- Ca2Y2Mn2O9 in P321, no. 150: HSE06 calculated band gap 3.9 eV
- BaSrBiScO6 in R3, no. 146: r2SCAN formation energy from the elements -2.7 eV/atom
- YNi4B (0001) surface in P6/mmm, no. 191, treated as non-magnetic: r2SCAN E_surf 2.0 J m⁻²
- Ti6Pd7Al16 in I4mm, no. 107: r2SCAN formation energy from the elements -0.7 eV/atom
- Ca4MgSe5 in I4/m, no. 87: r2SCAN calculated minimum vertical gap between the valence and conduction bands 3.19 eV
- KTh2(PO4)3 in C2/c: HSE06 calculated minimum vertical gap between the valence and conduction bands 7.03 eV, calculated electronic band gap Eg with SOC included 7.05 eV
- CsDySeS in R3m: HSE06 (remark: 4f levels left out) calculated band gap 2.7 eV
- MgAl2GeAs4 in I-42m, no. 121, V_Ge× center, Ge-rich limit: r2SCAN formation enthalpy 3.1 eV